DFT results

## CsAlCl₄ (No. 62), (100) facet, film thickness 5.8 Å
DFT (r2SCAN) results
ionisation energy: 7.82 eV